[DFT (PBE)] rhombohedral SnGeTe2 [R-3m]: E_f = -0.18 eV atom⁻¹
[DFT (PBEsol)] rhombohedral MgCdSnGeO6 [R3]: electron band mass = 0.23 m₀